DFT results

r²SCAN predicts that Ag6Mn2O7 (space group P2/c) has a net magnetic moment of 0.40 μB/atom. PET-OMAD-S (machine-learned potential) predicts that tetragonal Sr2NbTiO6 (space group P4/mmm) (ε_biax = +1.5% in the (001) plane) has a volume of 12.7 Å³/atom. GGA-PBEsol predicts that monoclinic HfTiO4 (space group Pc) has a volume of 10.7 Å³/atom. WC gives baddeleyite TiO2 a computed smallest direct gap of 2.291 eV. In the lab, TiO2 (anatase, I41/amd) shows a smallest direct gap of 3.5 eV.